[revPBE] NbSeSBr2 (C2/m), atomically thin sheet, 2 layers: computed band gap = 1.16 eV
[DFT-PBEsol] NbTiGeSi3 (C2), (1 0 0) surface plane, 4.2 Å film: average DOS within approximately ±0.2 eV of the Fermi level = 0.511 states/eV per atom
[PBE+U] BaSrZr2O6 (R3m) (remark: doubtful): hole effective mass mh* harmonically averaged over directions = 1.353 m_e
[PBEsol0] PtSn3Se8 (P2/m), point defect Pt_i[0], 24-atom cell: computed largest Eg near the Fermi energy = 1.180 eV, computed energy separation between the highest filled and lowest empty states = 1.180 eV